First-principles data

tetragonal (P42/nmc) Hf0.5Zr0.5O2 with Mg on 9.38% of the cation sites and compensating vacancies on 4.69% of the O sites, stress-free, one quasi-random Zr15Hf14Mg3O61 cell
functional: r²SCAN+rVV10
remark: this method missed its lab check
direction-averaged clamped-strain static permittivity: 32.0
minimum principal static dielectric constant (clamped, constant strain): 20.2
intermediate principal component of the static permittivity tensor (clamped): 36.2
highest principal static relative permittivity at constant strain: 39.5

Hf0.5Zr0.5O2:Ga,V (9.38 and 9.38 cat%, respectively) in the monoclinic P21/c phase, fully relaxed, single Hf13Zr13Ga3V3O64 SQS
functional: DFT-r2SCAN
direction-averaged clamped-strain static permittivity: 21.6
minimum principal static dielectric constant (clamped, constant strain): 16.7
intermediate principal component of the static permittivity tensor (clamped): 22.8
highest principal static relative permittivity at constant strain: 25.4